Ta₂WMoN₄ (space group Cm) by DFT-PBEsol => volume 12.3 Å³ per atom
Pb₂SnS₃ (space group P2₁/m) by HSE06@PBE => calculated smallest direct gap 0.551 eV
Pt₃S₂Se₄ (space group C2/m), neutral S monovacancy (V_S), 27-atom supercell, elemental reference states by PET-OMAD-S (machine-learned potential) => formation energy 1.87 eV
cubic perovskite KMnF₃, Ni on the Mn site (Ni_Mn), sublattice concentration 1/8 by DFT-r2SCAN (remark: doubtful: it includes the strain energy of another functional's geometry) => substitution energy 1.85 eV
KNaTaNbO₆ (space group F4̄3m) by DFT-PBEsol => volume 12.5 Å³ per atom
BaCaAl₈ (space group Cmmm), Cs on the Ba site (Cs_Ba), sublattice concentration 1/4 by PET-OMat-S (machine-learned potential) => substitution energy 2.06 eV
In₃GaN₄ (space group P4̄3m) by DFT-r2SCAN => bulk modulus 152 GPa
InGa2AlO6 (space group Cm) by DFT-PBE => lattice constant a 12.56 Å, lattice constant b 3.114 Å, lattice constant c 6.033 Å